When gaseous PH2Br⁻ (doublet, anion of: bromophosphine) is calculated with ωB97X-D3(BJ), the centre-to-ligand P–H distance is 1.417 Å, the interatomic distance d(P-Br) is 2.994 Å, the ∠Br–P–H is 84 degrees and the H–P–H angle is 93 degrees.

When TiO₂:Al (rutile, 2 Al_Ti + 1 V_O in 8 f.u.) (lowest arrangement found, (101) film strained 50% of the way to the lattice of IrO2, space group P1, the ideal rutile cell's axes) is calculated with PBEsol on r²SCAN+rVV10 geometries (remark: this method missed its lab check), the aa component of the electronic dielectric tensor is 5.61, the high-frequency dielectric constant along b is 5.55 and the optical-frequency dielectric constant for E ∥ c is 6.52.

When F on O's site in amorphous InGaZnO4 of low density (5.24 g/cm³) is calculated with r²SCAN (remark: a learned potential made the glass; not checked against measurements), the standard deviation across sites of the reaction energy ΔE for V_O (q = 0) + ½F₂ → filled vacancy (q = +1) at EF = E_CBM is 0.38 eV and the standard deviation across sites of the reaction energy ΔE for V_O (q = +2) + ½F₂ → filled vacancy (q = +1) at EF = E_CBM is 0.57 eV.

When HfCl4 adsorbed on a full inhibitor layer of butylphosphonic acid (bound by BuPO3H2 + OH* → PC4H10O3* + H2O; 0.7 per nm²) on methylated a-SiO₂ (SiOCH model) with 2.8 Si-CH₃ and 1.4 OH per nm² (1.45 nm² cell) is calculated with optB88-vdW//r²SCAN+rVV10 (remark: not checked against measurements; one patch of a glass that a learned potential made; the slab may have a lower form), the energy change on adsorption of the intact molecule (negative if bound) is -1.65 eV.

When wurtzite GaN doped with 25% Sc on the cation sites ((0001) film at -1% biaxial strain, one quasi-random Ga36Sc12N48 cell) is calculated with LDA (remark: the same calculation in HSE06 missed its lab check), the theoretical bandgap energy (counting any defect levels) is 2.73 eV.

We ran rev-vdW-DF2 on AlF* on Al-terminated Al₃Ti(110) (remark: this method missed its lab check) and found that its adsorption energy (negative values indicate binding) is -1.86 eV and its E_form (ref. Al(s), HF(g), H₂(g)) is -1.81 eV.

When one Co atom on free-standing pristine monolayer 1H-WSe2, at 6% biaxial tension is calculated with r²SCAN+rVV10 (remark: this method missed its lab check), the adsorption energy at the most stable site, relative to the isolated atom (positive = bound) is 3.18 eV and the ΔE at the most stable site vs. bulk Co is 1.71 eV.

We ran LDA on r²SCAN+rVV10 geometries on a shorted capacitor of wurtzite GaN (0001) between Au(111) electrodes (8 cation planes thick, fcc Au strained to fit the film, abrupt single-domain model) (remark: not checked against measurements) and found that its E⊥ in the film (normal to the film plane, negative if opposing P) is -4.0 MV/cm.

When Ru(EtCp)2 adsorbed on amorphous HfO2 with 6.7 OH per nm² (coverage 0.84 per nm², intact) is calculated with rev-vdW-DF2//r²SCAN+rVV10 (remark: not checked against measurements; one small patch, and a learned potential made the glass), the E_ads (negative for stable adsorption) is -1.16 eV.

When orthorhombic Pca2_1 ZrO₂ with Y and Ga on 3.12% and 3.12% of the cation sites and compensating V_O on 1.56% of the O sites (stress-free, one quasi-random Zr30YGaO63 cell, uniform polarization reversal with oxygen crossing the cation planes, through Pbcm) is calculated with r²SCAN+rVV10, the average anion displacement relative to the cations is 0.730 Å and the effective charge of an anion over its travel is -2.01 e.

We ran RPBE//rev-vdW-DF2 on the reaction Ru(C6H6)(chd)* → Ru(chd)* + C6H6* on Ru(0001) precovered with 7.5 H per nm² (1.59 nm² cell, chd: 1,3-cyclohexadiene) (remark: the path may rise further; only an estimate, as no saddle converged; the reactant is unbound in this method, so this means little) and found that its Ea from the adsorbed reactant is 1.14 eV.

When interstitial Rh in diamond cubic Si [Fd-3m] (net spin 2 μB at charge +1 and 1 μB at charge 0) is calculated with HSE06 + one-dimensional multiphonon theory (remark: from an extrapolated curve; such values missed their lab check badly, and real capture can be far faster), the direct NMP hole capture cross section, 300 K, charge state 0 is 1.4e-14 cm², the direct NMP hole capture cross section, 150 K, charge state 0 is 1.1e-14 cm², the direct NMP hole capture cross section, 450 K, charge state 0 is 1.3e-14 cm², the Cp (300 K, direct multiphonon capture, defect charge q = 0 before capture) is 2.1e-07 cm³/s and the activation energy of the hole capture cross section near 300 K for charge state 0 is 0.00 eV.

When an O-site vacancy paired with a N dopant on an O site in α-aluminum(III) oxide (charge +2, spin 1/2, about C1 symmetry, nucleus: O with 4 Al at 1.83 to 2.03 Å, 2.78 Å from the atom with the most spin) is calculated with HSE06, the isotropic part of the ¹⁷O hyperfine tensor is -9.34 MHz, the b(¹⁷O) in A∥ = a + 2b is -5.35 MHz, the ¹⁷O nuclear quadrupole coupling e²Qq/h is 2.24 MHz, the quadrupolar asymmetry parameter ηQ is 0.65, the ∫(ρ↑ − ρ↓) dV over the atom's Voronoi cell is 0.030 electrons and the net s-electron spin within the atom's projector augmented-wave sphere is 0.001 electrons.

We ran a collision-limit estimate on ωB97M(2)//PBE0-D3(BJ) on the gas-phase reaction BMe2(NHEt) → BMe2 + NHEt (remark: not checked against measurements) and found that its upper-bound log10 k(p→∞) at 200 °C, with k in s⁻¹ is -41.1, its upper-bound log10 k(p→∞) at 300 °C, with k in s⁻¹ is -30.4 and its upper-bound log10 k(p→∞) at 400 °C, with k in s⁻¹ is -22.9.

When a C interstitial in 4H-carborundum (4H polytype, charge 0, spin 1, about Cs symmetry, nucleus: Si with 4 C at 1.85 to 1.89 Å, 5.33 Å from the atom with the most spin, mean of 4 alike) is calculated with DD-PBE0 on HSE06 geometries (remark: the isotropic part lacks core polarization), the ²⁹Si a_iso is -14.9 MHz and the anisotropic ²⁹Si hyperfine constant b (A∥ = a + 2b) is -0.93 MHz.

We ran r²SCAN-D4/SMD//B3LYP-D4 on the acid hydrolysis of the Si–C bond in Si(CH₂SiH₃)₂(OH)-CH₂SiH₃ (a cluster model of SiC or SiCO) by H₃O⁺ in aqueous solution (3 further explicit waters, etchant at 1 mol/L, dissociative path) (remark: this method missed its lab check; in ωB97M-V/SMD it lies below a neighboring minimum, so is no barrier from that side; probably too high, as the hydronium must stay beside the bond) and found that its Gibbs free energy change ΔG on going from the separated reactants to the second TS (Si–C scission and hydrogen transfer) at 25 °C is 118.1 kJ/mol and its free energy of the H-transfer transition state TS3 relative to the isolated reactants at 25 °C is 97.4 kJ/mol.

When a Gd dopant on a Si site in zircon-type ZrSiO₄ is calculated with r²SCAN with HSE06 band edges + a polaron self-interaction correction (remark: this method missed its lab check on levels), the zero-phonon line for electron capture in charge state 0 is 4.38 eV, the reorganization energy for electron capture by the q = 0 defect is 1.52 eV, the avg. phonon energy (e⁻ capture at q = 0) is 81 meV, the configuration-coordinate crossing-point barrier for electron capture by the 0 charge state is 1.35 eV and the full width at half maximum of the emission band at room temperature for electron capture at charge 0 is 0.86 eV.

When Ni₂SeTaTe [Pnma] (r2SCAN structure, axes b < a < c) is calculated with HSE06 (remark: without dispersion, so weakly bound layers or chains may lie too far apart), the product of bulk resistivity and electron mean free path for current along a, with constant mean free path is 13.6 ×10⁻¹⁶ Ω m², the ρ₀λ product along b (constant mean free path approximation) is 15.3 ×10⁻¹⁶ Ω m², the (ρ₀λ)_c, constant mean free path is 1120 ×10⁻¹⁶ Ω m² and the ρλ product (constant mean free path, from the direction-averaged conductivity) is 21.4 ×10⁻¹⁶ Ω m².

We ran r²SCAN on tetragonal (P42/nmc) Hf0.5Zr0.5O2 with C on 6.25% of the cation sites (stress-free, one quasi-random Hf15Zr15C2O64 cell) (remark: not checked against measurements; the tetragonal cell is distorted, and is tetragonal only on average) and found that its ⟨ε∞⟩ is 4.72.

When BH₃* → BH₂* + H* on Mo(110) precovered with 2.9 (CH₃)₃CN/nm² (1.75 nm² cell) is calculated with rev-vdW-DF2 (remark: this method missed its lab check on clean surfaces' barriers; the barrier may be too high, as the path starts above the reactants' lowest state; the clean surface's cell may differ in width), the difference in gas-referenced transition-state energy between the covered and clean surfaces (covered − clean) is 0.11 eV.

We ran RPBE//r²SCAN+rVV10 on the reaction Sn* + Hhfac(g) → Sn(hfac)* + H* (on O) at a top Sn atom (originally bonded to 5 O) on SnO₂ (rutile, P4₂/mnm, clean (110) surface) (1.29 nm² cell) (remark: not checked against measurements; sensitive to the slab's thickness) and found that its ΔE of ligand uptake is -0.92 eV.

We ran ωB97M-V/SMD//B3LYP-D4 with no outer waters on [ReO₄]- in aqueous media (tetrahedral, singlet) and found that its Wiberg bond order between Re and the oxo ligand is 1.38.

We ran ωB97M-V//PBE0-D3(BJ) on the gas-phase reaction SnCl2 + H2O → SnCl(OH) + HCl (remark: not checked against measurements) and found that its molar enthalpy of reaction, Δ_rH_m, at 298 K is 51.2 kJ/mol, its Gibbs free energy of reaction at 298 K and 1 bar is 52 kJ/mol, its Gibbs free energy of reaction at 500 K and 1 bar is 52 kJ/mol and its Gibbs free energy of reaction at 700 K and 1 bar is 52 kJ/mol.

We ran r²SCAN+rVV10 on the etch step Cl2(g) → Cl (on its neighbour Ge) + Cl (on the site's own Ge), with the surface's Ge-Ge (the named bond) parted (the first reaction of Cl2 near the Ge-Ge back bond of (*Ge)2GeCl2; once the site has reacted with 1 Cl2) on dimer-reconstructed Ge(100)-(2×1) surface with each dimer atom capped by one Cl (1.28 nm² cell) (remark: this method missed its lab check on barriers; another bond may react more easily; includes the strain of a crowded layer) and found that its forward activation barrier starting from the adsorbed reactant is 0.41 eV, its energy of the transition state relative to the isolated reactants is 0.19 eV, its reverse activation barrier, Ea,rev is 2.44 eV and its effective activation energy Ea,eff (largest uphill climb from any state to a later one) is 0.41 eV.